DFT results

formula; space group; case; method; remark; result
Heusler MnRh2Al; -; (110) face, 6.3 Å thick layer; optB86b-vdW; doubtful: it includes the strain energy of another functional's geometry; surface energy γ 2.34 J/m^2
monoclinic La2Zn4Ge2CN; C2/m, no. 12; -; optPBE-vdW; -; mean atomic volume 17.9 Å³ per atom
pyrochlore gadolinium iridate; -; v_Ir^×, 44-atom simulation cell, with respect to the elemental phases; r²SCAN; -; formation energy E_f 4.02 eV
Cs2Rb2K4Pd3PtTe8; P1; -; r²SCAN; -; "directionally averaged hole effective mass (harmonic mean) 0.677 m₀; formation energy referenced to the C2 phases of CsRbK2Pt2Te4 and CsRbK2Pd2Te4 0.903 meV atom⁻¹"
orthorhombic Pd3Te2; Ibam, no. 72; (010) face, 21.9 Å thick layer; HSE06; -; calculated band gap 0.00 eV
tetragonal U2Ir2Sn; P4/mbm, no. 127; (100) face, 3.8 Å thick layer; r²SCAN; -; total magnetic moment per atom 0.92 μB per atom
Pd3Ni; I4/mmm; (100) surface, 7.6 Å film; HSE03; doubtful: it includes the strain energy of another functional's geometry; surface energy γ 1.21 J/m^2
monoclinic Ca2Pd2TeSeO12; C2, no. 5; -; r²SCAN; -; ΔE_f -1.41 eV per atom
orthorhombic ordered KTa0.5Nb0.5O3; Imm2, no. 44; v_O^× (site 1 of 3), 30-atom simulation cell, with respect to the elemental phases; TM; doubtful: it includes the strain energy of another functional's geometry; formation energy E_f 5.74 eV
tetragonal BaPdSiGe2; I4mm, no. 107; (100) face, 9.0 Å thick layer; r2SCAN+SOC; -; work function 3.62 eV
monoclinic CsTlO2; C2/m, no. 12; -; HSE06; -; calculated band gap 2.15 eV
Mg3Cd3S4Te2; Cm; neutral S vacancy (site 3 of 4), 36-atom cell; DD-r2SCANH; -; "calculated largest gap near E_F 2.347 eV; calculated HOMO-LUMO energy gap ΔE_HL 2.347 eV"